tetragonal Zn2Rh (I41/amd, tetragonal) by DFT (r2SCAN) → resistivity–mean free path product along the worst axis 29.1 ×10⁻¹⁶ Ω m²
hexagonal Co3LaSiB (P6/mmm, hexagonal) by DFT (r2SCAN) → resistivity–mean free path product along the worst axis 31.4 ×10⁻¹⁶ Ω m²
monoclinic Y6P2Se3S (C2/m, monoclinic) by DFT (r2SCAN) → resistivity–mean free path product along the worst axis 31.9 ×10⁻¹⁶ Ω m²
monoclinic Au5Ge2Sb2 (C2/m, monoclinic) by DFT (r2SCAN) → resistivity–mean free path product along the worst axis 27.3 ×10⁻¹⁶ Ω m²
rhombohedral Ag2Mg4Ba (R-3m, rhombohedral) by DFT (r2SCAN) → resistivity–mean free path product along the worst axis 43.5 ×10⁻¹⁶ Ω m²
Ta2NiB2 (Immm) by DFT (r2SCAN) → resistivity–mean free path product along the worst axis 16.7 ×10⁻¹⁶ Ω m²
tetragonal Pt4Pd3Ru (I4/mmm, tetragonal) by DFT (r2SCAN) → resistivity–mean free path product along the worst axis 10.5 ×10⁻¹⁶ Ω m²
rhombohedral Zn12Ag5Ca2 (R-3m, rhombohedral) by DFT (r2SCAN) → resistivity–mean free path product along the worst axis 17.1 ×10⁻¹⁶ Ω m²
orthorhombic Ni10TaCa (Pmmm, orthorhombic) by DFT (r2SCAN) → resistivity–mean free path product along the worst axis 18.4 ×10⁻¹⁶ Ω m², spin polarization of the current 5 %
Hf3TiCr8 (P3m1) by DFT (r2SCAN) → resistivity–mean free path product along the worst axis 21.7 ×10⁻¹⁶ Ω m²
hexagonal Bi2CrSc6 (P-62m, hexagonal) by DFT (r2SCAN) → resistivity–mean free path product along the worst axis 135 ×10⁻¹⁶ Ω m², spin polarization of the current 9 %
V5Fe2 (C2/m) by DFT (r2SCAN) → resistivity–mean free path product along the worst axis 17.1 ×10⁻¹⁶ Ω m²
monoclinic cobalt monogermanide (C2/m, monoclinic) by DFT (r2SCAN) → resistivity–mean free path product along the worst axis 39.9 ×10⁻¹⁶ Ω m²
trigonal Bi3Ca9N2 (P-3m1, trigonal) by r2SCAN+rVV10 → resistivity–mean free path product along the worst axis 66.3 ×10⁻¹⁶ Ω m²
monoclinic SnNi2La2 (C2/c, monoclinic) by DFT (r2SCAN) → resistivity–mean free path product along the worst axis 55.0 ×10⁻¹⁶ Ω m²
tetragonal Al3AuY4 (P4/mmm, tetragonal) by DFT (r2SCAN) → resistivity–mean free path product along the worst axis 34.7 ×10⁻¹⁶ Ω m²
TaNb14W (Cmmm) by DFT (r2SCAN) → resistivity–mean free path product along the worst axis 6.43 ×10⁻¹⁶ Ω m²
monoclinic Mn2Ti2C3 (C2/m, monoclinic) by DFT (r2SCAN) → resistivity–mean free path product along the worst axis 279 ×10⁻¹⁶ Ω m²
monoclinic Y6C2OSe3 (C2/m, monoclinic) by DFT (r2SCAN) → resistivity–mean free path product along the worst axis 34.2 ×10⁻¹⁶ Ω m²
rhombohedral InY8Sb3Te4 (R-3m, rhombohedral) by r2SCAN+rVV10 → resistivity–mean free path product along the worst axis 31.2 ×10⁻¹⁶ Ω m²
tetragonal AlInAu (P4/nmm, tetragonal) by DFT (r2SCAN) → resistivity–mean free path product along the worst axis 13.4 ×10⁻¹⁶ Ω m²
La2CuGe3 (Pmm2) by DFT (r2SCAN) → resistivity–mean free path product along the worst axis 26.0 ×10⁻¹⁶ Ω m², spin polarization of the current 8 %
tetragonal Ga2VTi5 (P-4m2, tetragonal) by DFT (r2SCAN) → resistivity–mean free path product along the worst axis 23.7 ×10⁻¹⁶ Ω m²
hexagonal PbGa5Ba5 (P-6m2, hexagonal) by DFT (r2SCAN) → resistivity–mean free path product along the worst axis 58.2 ×10⁻¹⁶ Ω m²